Computed values

compound & symmetry & case & method & remark & result \\
\hline
bare W(110) slab & - & reaction thiophene → C4H3S* + H* (by C-H scission), cell footprint 1.13 nm², gas pressure set to 10 Pa & transition-state theory on r2SCAN+rVV10 & this method missed its lab check on sticking probabilities; with estimated vibrations & log10 of the prefactor of the reaction from the adsorbed state in s⁻¹ (250 °C) 12.7; log10 of the rate constant of the reaction from the adsorbed state in s⁻¹ (250 °C) 5.3 \\
anatase TiO2 with 1 Si for Ti in 8 formula units & - & (101) film at -2% biaxial strain, space group Cm, the ideal anatase cell's axes & DFT-LDA & not checked against measurements; includes local shifts around the defects & mean polar displacement of Ti along a 0.004 Å; mean polar displacement of Ti along b 0.000 Å; mean polar displacement of Ti along c 0.009 Å; ionic polarization from formal charges 1.7 μC/cm² \\
orthorhombic Ta$_{3}$N$_{5}$ & - & arsenic at an interstitial site & r2SCAN meta-GGA & - & Bader charge of the As atom (defect charge +3) 1.40 e; Bader charge of the As atom (defect charge +1) 0.61 e; Bader charge of the As atom (defect charge -1) -0.21 e \\
layered hexagonal (held flat) AlN with Mg on 4.17% of the cation sites and Hf on 4.17% of the cation sites & - & stress-free, one quasi-random Al44Mg2Hf2N48 cell & r2SCAN+rVV10 & not checked against measurements & lattice constant a 3.320 Å; lattice constant c 4.171 Å \\
(001) face of silicon (2×1 structure, rest of the surface covered with H) & - & band of the twist of SiH2 bonded to C and Ge (mixed with the rock of CH3 bonded to Si; one mode per cell) at the reacting site after the step SiH3CH3(g) → SiH2CH3* + H* (at the two atoms of one dimer (bare Ge and bare Ge)), cell area 2.4 nm² & r2SCAN+rVV10 & the product may have lower forms & share of the named motion in the band 70 % \\
InAs (space group F-43m) doped with P to 1.1×10²¹ cm⁻³ (6.25% substitution of As) & - & neutral dopants in a periodic supercell, lattice constants fixed at the undoped r2SCAN+rVV10 values, without SOC & TASK on r2SCAN geometries & the same calculation in HSE06 missed its lab check & theoretical change in the band gap on doping (between the host-like band edges) 0.030 eV \\
cubic CdS & F-43m & erbium replacing cadmium, chemical potentials referenced to the elemental phases & rev-vdW-DF2 with HSE06 band edges & the guest's 4f shell is frozen; not checked against measurements & formation energy with Fermi level in mid gap -3.09 eV; most stable charge with Fermi level in mid gap 1 e \\
amorphous In-Ga-Zn-O (In:Ga:Zn = 3:1:1) & - & O atom (neighbours Ga at 1.89 Å (which has 5 O), Ga at 1.93 Å (5 O), In at 2.33 Å (4 O), In at 2.35 Å (6 O); 3.44 Å from the defect) at an O vacancy (charge +1; the missing O was bonded to 4 In; nearest metals In at 2.2 Å, In at 2.2 Å, In at 2.3 Å, In at 2.3 Å and Ga at 3.8 Å) & LAK on r2SCAN geometries & a learned potential made the glass; it may ionize in a larger cell; this form is never the stable one in HSE06 & net s spin on the atom (in its PAW sphere) 0.004 electrons; net p spin on the atom (in its PAW sphere) 0.035 electrons \\
amorphous In-Ga-Zn-O (In:Ga:Zn = 5:1:6) & - & O atom (neighbours In at 2.09 Å (which has 4 O), In at 2.15 Å (5 O), In at 2.21 Å (5 O), In at 2.44 Å (6 O); 1.77 Å from the defect) at an O vacancy (charge +2; the missing O was bonded to 4 In; nearest metals In at 1.7 Å, In at 2.1 Å, In at 2.3 Å, In at 2.5 Å and Zn at 3.2 Å) & LAK with a full core hole on r2SCAN geometries & such values missed their lab check; a learned potential made the glass; includes a lasting rearrangement of the glass & shift of the onset of the O K-edge absorption (relative to the same atom without the defect) -0.08 eV; shift of the centroid of the O K-edge absorption (relative to the same atom without the defect) -0.16 eV \\
cyclo[C(CHCH)CHCHCHCHCH]* + O* → cyclo[C(CHC)CHCHCHCHCH]* + OH* on Ru(0001) & - & - & rev-vdW-DF2 & this method missed its lab check & activation barrier from the separately adsorbed reactants 1.45 eV \\
pair of neutral Fe and Ni atoms in vacuum & - & lowest state found, V(r)/(Z_1Z_2e²/4πε_0r) & scalar-relativistic r2SCAN & not checked against measurements & screening function (0.6 Å apart) 0.0339; screening function (0.7 Å apart) 0.0218; screening function (0.8 Å apart) 0.0144; screening function (0.9 Å apart) 0.00955; screening function (1 Å apart) 0.00628; screening function (1.1 Å apart) 0.00407 \\
ZnO (P63mc) at a doping level of 1.2×10²¹ cm⁻³ (2.78% substitution of O by I) & - & periodically doped with neutral impurities, r2SCAN cell parameters from before doping, excluding SOC & TASK on r2SCAN geometries & the same calculation in HSE06 missed its lab check & Fermi level above the valence band edge 3.145 eV; rise of the absorption edge 1.219 eV; optical effective mass of the electrons 0.456 m_e; unscreened plasma energy 1.88 eV \\
(110)-oriented Pt & - & - & DFT (PBEsol) & - & work function 5.30 eV \\
gas-phase dissociative ionization e⁻ + Mo(NtBu)Br2 → Mo(NtBu)Br⁺ + Br + 2 e⁻ & - & - & r2SCAN-D4//ωB97X-D3(BJ) & not checked against measurements & thermochemical threshold energy at 0 K 10.91 eV \\
amorphous In-Ga-Zn-O (In:Ga:Zn = 4:2:3) & - & O atom (bonded to 1 In, 1 Ga and 1 Zn; 2.98 Å from the defect) at an O vacancy holding one H (charge +1; as H on metal; the missing O was bonded to 1 In, 1 Ga and 1 Zn; nearest metals Ga at 1.9 Å, Zn at 2.3 Å, In at 2.6 Å, Zn at 3.0 Å and In at 3.5 Å) & r2SCAN meta-GGA & not checked against measurements; a learned potential made the glass; without the cell's charged background, about 0.2 eV higher per unit of positive charge; with the core hole its sign may differ & initial-state O 1s binding-energy shift (relative to its element's mean in the defect-free film) -0.27 eV; initial-state O 1s binding-energy shift (relative to the same atom without the defect) 0.19 eV \\
AsH$_{3}$ adsorbed on the bare (111) facet of Ir & - & molecular adsorption, coverage 0.98 nm⁻² & r2SCAN+rVV10 & at best metastable, as a reacted form is lower in r2SCAN+rVV10 & net Bader charge on the adsorbate 0.37 e; work function change on adsorption -0.92 eV \\